Simulation summary

Within r2SCAN meta-GGA, cubic Nb3Sb (Pm-3n) is found to have an average Nb Bader charge of 0.38 e and an average Sb Bader charge of -1.14 e.
Within r²SCAN+U, Sr2CeMnO6 (P21/c) is found to have an average Sr Bader charge of 1.62 e, an average Ce Bader charge of 2.30 e, an average Mn Bader charge of 2.02 e and an average O Bader charge of -1.26 e.
monoclinic C10H18N2O3 (P2_1) was studied in r²SCAN+rVV10, where its average C Bader charge equals 0.40 e, its average H Bader charge equals 0.06 e, its average O Bader charge equals -1.15 e and its average N Bader charge equals -0.83 e.
Within r2SCAN meta-GGA, rhombohedral LaNiZn2 (R3m) is found to have an average La Bader charge of 1.32 e, an average Ni Bader charge of -0.71 e and an average Zn Bader charge of -0.31 e.
monoclinic CaH2P2O7 (C2/c) was studied in r2SCAN meta-GGA, where its average Ca Bader charge equals 1.69 e, its average H Bader charge equals 0.67 e, its average P Bader charge equals 3.88 e and its average O Bader charge equals -1.54 e.
Within r²SCAN+rVV10, ZrSiTe4 (Cmc21) is found to have an average Zr Bader charge of 1.67 e, an average Si Bader charge of 0.38 e and an average Te Bader charge of -0.51 e.
Within r2SCAN meta-GGA, In3Sn (C2/m) is found to have an average In Bader charge of 0.04 e and an average Sn Bader charge of -0.13 e.
Ta3Sb (Pm-3n) was studied in r2SCAN meta-GGA, where its average Ta Bader charge equals 0.36 e and its average Sb Bader charge equals -1.07 e.
Within r2SCAN meta-GGA, cubic NaYB12 (Fm-3m) is found to have an average Na Bader charge of 0.89 e, an average Y Bader charge of 2.12 e and an average B Bader charge of -0.25 e.
Within r2SCAN meta-GGA, rhombohedral LaAg2Zn9 (R-3m) is found to have an average La Bader charge of 1.36 e, an average Ag Bader charge of -0.18 e and an average Zn Bader charge of -0.11 e.
Within r2SCAN meta-GGA, monoclinic BaAu4Ge2 (C2/m) is found to have an average Ba Bader charge of 1.38 e, an average Au Bader charge of -0.45 e and an average Ge Bader charge of 0.20 e.
Sr3Cu2Ga4 (C2/m) was studied in r2SCAN meta-GGA, where its average Sr Bader charge equals 1.33 e, its average Cu Bader charge equals -0.68 e and its average Ga Bader charge equals -0.66 e.